DFT results

According to r²SCAN, a (11-20) slab of aluminum oxide (Al2O3) (space group No. 160) (7.5 Å film) has an electron affinity of 2.96 eV. Experimentally, Al2O3 (phase not stated) has an electron affinity of 1 eV. At the GGA-PBEsol level, Al6As3PSb2 (space group C2) shows a theoretical density of 3.740 g/cm3, a mean nearest-neighbour distance of 2.474 Å, an a-axis length of 5.808 Å, a b-axis lattice constant of 17.40 Å, a lattice constant c of 5.808 Å and a β angle of the conventional unit cell of 90.02 deg. According to PET-OMAD-S (machine-learned potential), the (110) surface of zinc-blende GaN (space group F-43m) (6.4 Å film) has a surface energy of 1.86 J/m^2. According to rev-vdW-DF2, a free-standing 2D crystal of orthorhombic germanium monosulfide (2 layers) (remark: doubtful) has a hole effective mass (harmonic mean over directions) of 1.451 m₀. At the HSEsol level, Mg3P2 (space group P-3m1) shows a theoretical minimum vertical band gap of 2.550 eV. Measurements on Mg3P2 (Ia-3) find a band gap of 1.6 eV (approximate value). At the rev-vdW-DF2 level, vanadium substituting for tungsten in 3R-tungsten disulphide (14.3% V) shows a theoretical widest DOS gap near the Fermi level E_F of 0.872 eV and a theoretical E_LUMO − E_HOMO of 0.000 eV. Experiment gives undoped WS2 (3R, R3m) an optical gap of 2.07 eV. At the GGA-PBEsol level, the (110) Hf2CN surface (space group No. 123) (6.8 Å film) shows a surface energy of 1.82 J/m^2. According to PET-MAD-S 1.6 (machine-learned potential), Zr3InN4 (space group No. 221) has a S-wave velocity of the polycrystalline material of 3.934 km s⁻¹ and a Debye characteristic temperature from elastic data of 563.9 K. According to GGA-PBE, HfTiSi6O16 (space group No. 5) (remark: doubtful) has a hole effective mass (harmonic mean over directions) of 1.868 m₀. At the LDA level, a free-standing 2D crystal of WMo2S6 (space group No. 8) (1 layer) shows an ionization energy of 6.13 eV. At the PBEsol+D3(BJ) level, the (11-20) CdInAlO4 surface (space group No. 160) (5.0 Å film) (remark: doubtful: it includes the strain energy of another functional's geometry) shows a surface energy of 1.53 J/m^2. According to GGA-PBE, HfNb2TiO8 (space group No. 35) has an average volume per atom of 11.9 Å3/atom. According to GGA-PBE, a neutral silver vacancy (site 2 of 3) in Au3Ag5 (space group No. 187) (24-atom cell, Ag-rich) (remark: doubtful) has a defect formation enthalpy ΔH_f of 0.63 eV. At the GGA-PBEsol level, the (11-20) surface of Rb2LiFeF6 (space group P-3m1) (12.1 Å film) shows a largest local magnetic moment (spin contribution) of 4.090 μ_B. At the RPBE level, a neutral oxygen vacancy in iridium dioxide (IrO2) (space group No. 136) (24-atom cell) shows a density of electronic states g(E) within roughly 0.4 eV on either side of the Fermi level of 0.477 states/eV per atom. According to GGA-PBE, the (001) fcc titanium surface (6.2 Å film) has a density of electronic states g(E) within roughly 0.2 eV on either side of the Fermi level of 2.348 states/eV per atom. According to GGA-PBEsol, Y6Cd2AlGaS14 (space group No. 143) has an enthalpy of formation of -1.60 eV/atom. According to MS2, a free-standing 2D crystal of Ga8Se5TeS2 has an electron effective mass m* of 0.26 m₀. At the rSCAN level, InVC2 (space group No. 160) (remark: doubtful) shows a hole effective mass (harmonic mean over directions) of 0.735 m₀. According to r²SCAN, boron substituting for germanium (site 5 of 7) in ordered Si0.125Ge0.875 (space group No. 156) (1 in 28) (remark: doubtful: it includes the strain energy of another functional's geometry) has a ΔE_sub of 0.98 eV. At the SevenNet-0 (machine-learned potential) level, VRuO4 (space group No. 14) shows a bulk elastic modulus of 256 GPa. At the AM05 level, C54-titanium disilicide shows a density of electronic states g(E) within roughly 0.2 eV on either side of the Fermi level of 0.359 states/eV per atom. At the RPBE level, a (010) slab of silicon carbide (SiC) (space group No. 8) (5.8 Å film) (remark: doubtful: it includes the strain energy of another functional's geometry) shows a surface energy of 0.19 J/m^2. In the lab, SiC (hexagonal, P63mc) shows a mean surface energy of 3 J/m². At the GGA-PBE level, a neutral tin vacancy in β-tin(IV) nitride (space group No. 176) (28-atom cell) shows an average outward movement of the atoms coordinating the defect site of 0.111 Å and a maximum atomic displacement in the host lattice of 0.643 Å. At the GGA-PBE level, the (10-10) hexagonal close-packed palladium surface (14.4 Å film) shows a work function φ of 5.20 eV. In experiments on Pd (Fm-3m), the work function is 4.97 eV (after 1000 h outgassing at 900 K, photoelectric). According to rSCAN, the (11-20) surface of Sc3C2F (space group P-3m1) (8.3 Å film) has an ionization energy of 3.48 eV. At the GGA-PBE level, a neutral Mo-on-S antisite in a sheet of MoS2 (36-atom cell, S-rich) shows a defect formation enthalpy ΔH_f of 7.87 eV. At the GGA-PBEsol level, the (110) 3C-elemental silver surface (10.0 Å film) shows a density of states at the Fermi level of 0.243 states/eV per atom. At the GGA-PBEsol level, oxygen substituting for boron (site 1 of 2) in Rh6B2Sn5 (space group No. 189) (1 in 4) shows a ΔE_sub of 1.88 eV. According to GGA-PBEsol, LiNiAl2 (space group No. 225) has a density of electronic states g(E) within roughly 0.4 eV on either side of the Fermi level of 0.249 states/eV per atom. At the GGA-PBE level, nickel substituting for zinc in Be4PdZn (space group No. 216) (1 in 4) shows a ΔE_sub of -0.58 eV. At the r²SCAN level, a (101) slab of manganese distannide (MnSn2) (space group No. 140) (4.1 Å film) shows a total magnetic moment per atom of 1.11 μB/atom.